Computed values

When Pb substituting for Ti in TiSi2 (space group P3212) (1 in 9) is calculated with LDA (remark: doubtful: it includes the strain energy of another functional's geometry), the substitutional energy is 4.92 eV.
When Ga3CuP2S2 (space group P-4m2, tetragonal) is calculated with r²SCAN, the lattice parameter a is 3.803 angstrom, the c is 10.75 angstrom, the theoretical density is 4.259 g/cm³, the mean distance to the closest neighbouring atom is 2.322 angstrom and the average bond length from Ga to its 4 closest atoms is 2.339 angstrom.
We ran PET-MAD-S 1.6 (machine-learned potential) on fluorite-type PtSn2 (space group Fm-3m) and found that its G_Hill is 22.65 GPa, its E_Hill is 61.93 GPa, its elastic stiffness coefficient c11 is 122.4 GPa, its elastic stiffness coefficient c12 is 55.49 GPa, its elastic stiffness coefficient c44 is 17.36 GPa and its polycrystalline Poisson's ratio ν (Hill average) is 0.367.
We ran r²SCAN on Sn2Pd4YMg (space group R-3m, rhombohedral) and found that its electronic density of states near the Fermi level (within about 0.2 eV) is 0.394 states/eV per atom.
When Se_P (5-fold site) in ZnNi4Ca2P3 (space group C222, orthorhombic) (site fraction 1/9) is calculated with LDA, the electronic density of states near the Fermi level (within about 0.4 eV) is 0.518 states/eV per atom.
We ran PBEsol on CuNaCsP (space group P21/m, monoclinic) and found that its V/N is 27.5 Å³/atom.
When Cu2PdNi5Pt4 (space group I4mm, tetragonal) is calculated with MACE-MPA-0 (machine-learned potential), the K0 is 200 GPa.
We ran HISS on the (110) surface of Ti3Ta2Ru4Co (space group P4mm) (4.3 Å film) and found that its calculated band-gap energy is 0.00 eV.
When the (110) surface of Ta4W3Mo4 (space group C2/m) (13.3 Å film) is calculated with r²SCAN, the mean distance to the closest neighbouring atom is 2.687 angstrom, the film thickness measured between the outermost atomic centers is 12.53 angstrom and the closest atom–atom distance is 2.560 angstrom.
We ran HSE06 on a sheet of PdLi2I6 and found that its ionization potential (IP) is 6.72 eV.
When neutral V_Ge (site 5 of 7) in Sn3Ge7Si2 (space group Cm, monoclinic) (36-site supercell) is calculated with HSE06, the electronic density of states near the Fermi level (within about 0.4 eV) is 0.150 states/eV per atom.
We ran PBEsol on Mg4ZnCd5Se8Te2 (space group Cm) and found that its electron band mass is 0.10 mₑ.
We ran r2SCAN+D3(BJ) on a vanadium-on-Zn substitution (site 2 of 2) in 4H-zinc(II) sulfide (site fraction 1/16) and found that its cell spin magnetic moment is 3 μB and its largest atomic spin magnetic moment is 2.390 μB.
We ran HISS on the (11-20) surface of TiNiAl2 (space group P3m1) (7.0 Å film) and found that its E_vac − EF is 3.65 eV.
We ran PET-OMat-S (machine-learned potential) on Y2PdGa (space group P4/mmm) and found that its V/N is 22.4 Å³/atom.
We ran r²SCAN on Al_Nb in NbZr3Te8 (space group R-3m, rhombohedral) (site fraction 1/4) (remark: doubtful: it includes the strain energy of another functional's geometry) and found that its substitutional energy is 0.64 eV.
We ran HSE06 on a neutral Pt vacancy (8-fold site) in LaPt4Ni (space group P-31m) (36-atom cell, from the pure elements) (remark: doubtful: it includes the strain energy of another functional's geometry) and found that its E_f is 2.31 eV.
We ran HSE06 on CoIr2Ge4 (space group C2/m, monoclinic) and found that its calculated band-gap energy is 0.00 eV.
When CrMo (110) (space group Pm-3m, cubic) (12.7 Å thick layer) is calculated with HSE12s, the calculated band-gap energy is 0.00 eV.
When Al3InPAs3 (space group Pm, monoclinic) is calculated with r²SCAN, the calculated widest band gap in the vicinity of the Fermi level is 1.737 eV and the calculated ε(lowest unoccupied) − ε(highest occupied) is 1.737 eV.
When Mn substituting for Ti (6-fold site) in Ti2Ni (space group Fd-3m) (1 in 16) is calculated with r²SCAN, the electronic density of states near the Fermi level (within about 0.4 eV) is 1.227 states/eV per atom, the spin polarization near the Fermi level is 11.75 %, the cell spin magnetic moment is 0.510 μB and the largest atomic spin magnetic moment is 3.279 μB.
We ran PBEsol on Nb3TaC2 (100) (space group Pmn21, orthorhombic) (4.6 Å thick layer) and found that its electronic density of states near the Fermi level (within about 0.2 eV) is 0.593 states/eV per atom.
When VY2AsO8 (100) (space group I-4m2, tetragonal) (3.5 Å thick layer) is calculated with r²SCAN, the E_vac − E_CBM is 3.50 eV.
We ran PBEsol on MoZrHfO6 (space group P1, triclinic) and found that its largest atomic spin magnetic moment is 1.626 μB.